First-principles data

r²SCAN+rVV10 with HSE06 band edges run on PtTeSe/GaSe van der Waals heterostructure (remark: this method failed a lab check: barrier for holes) finished: VBM of GaSe relative to PtTeSe = -0.740 eV
hybrid DFT (HSE06) run on tetragonal CuInS₂(110) grown on tetragonal ZnSiAs₂(110) (remark: not checked against measurements) finished: VBM of CuInS₂ relative to ZnSiAs₂ = -0.46 eV, CBM of CuInS₂ relative to ZnSiAs₂ = -0.96 eV
r²SCAN+rVV10 run on cubic YPt₃(100) on monoclinic V₂Se₉(110) finished: minimum interfacial distance = 2.45 Å, interfacial dipole = 0.31 eV
hybrid DFT (HSE06) run on aluminum substituted for germanium or silicon at the interface between SiO₂ and the Si₀.₇₅Ge₀.₂₅(001) substrate, 1.66×10¹⁴/cm² (remark: an idealized interface; this method failed its lab check) finished: segregation energy E_seg from the Si₀.₇₅Ge₀.₂₅ interior = -0.90 eV
DFT (r2SCAN) run on VB in contact with diamond(110) finished: interfacial energy σ = 4.37 J/m^2
DFT (r2SCAN) run on Be in contact with 4H-SiC(0001) finished: interfacial energy σ = 2.02 J/m^2
r²SCAN+rVV10 with HSE06 band edges run on V(110)/monolayer α-In₂Se₃ (octahedral In down) contact (remark: the sheet didn't stay whole; this method failed a lab check: a barrier's change between two contacts, against spectra) finished: Schottky barrier Φ_n = 0.269 eV, Schottky barrier Φ_p = 1.269 eV
r²SCAN+rVV10 run on P21/m Zn3Mo2O9(101) on P42/mnm TiO2(110) finished: work of separation W_sep = 0.92 J/m^2, minimum interfacial distance = 1.80 Å, interfacial dipole = -0.05 eV
r²SCAN+rVV10 run on Cu(111) on top of SrO(001) (remark: this method failed a lab check: a work of adhesion's change between two substrates) finished: work of separation W_sep = 0.82 J/m^2, interfacial work of adhesion (bounded above by 2γ of the metal) = 0.82 J/m^2, Young–Dupré contact angle = 124 degrees
r²SCAN+rVV10 run on SnSb₂Te₄ (2L) (remark: this method failed a lab check: work of separation) finished: ideal work of separation = 0.328 J/m^2
DFT (r2SCAN) run on Si channel with an a-Al₂Hf₂O₇ dielectric (remark: a learned potential made the glass; this method failed its lab check) finished: insulator density = 6.537 g cm⁻³, optical dielectric constant of the insulator = 3.517
r²SCAN+rVV10 run on Rh(111) on top of CeO₂(110) (remark: this method failed a lab check: a work of adhesion's change between two substrates) finished: work of separation W_sep = 1.71 J/m^2, interfacial work of adhesion (bounded above by 2γ of the metal) = 1.71 J/m^2, Young–Dupré contact angle = 111 degrees
r²SCAN+rVV10 run on cubic CaF₂(111) on tetragonal TeO₂(110) finished: work of separation W_sep = 0.39 J/m^2, minimum interfacial distance = 2.33 Å, interfacial dipole = 0.09 eV
hybrid DFT (HSE06) run on Se incorporated on the Sb sublattice at the InAs-on-GaSb(001) interface, 1.33×10¹⁴/cm² finished: segregation energy E_seg from the GaSb interior = -0.24 eV
r²SCAN+rVV10 with HSE06 band edges run on hexagonal Cr₂AlC(0001)/orthorhombic Sr₃P₄(010) stack (remark: this method failed a lab check: a barrier's change between two metals on one substrate) finished: Schottky barrier Φ_n = 0.85 eV, Schottky barrier Φ_p = 0.65 eV
r²SCAN+rVV10 with HSE06 band edges run on Pnma Sb2S3(100) on I-42m Cu2HgGeS4(001) finished: VBM of Sb₂S₃ relative to Cu₂HgGeS₄ = -0.80 eV, CBM of Sb₂S₃ relative to Cu₂HgGeS₄ = -0.10 eV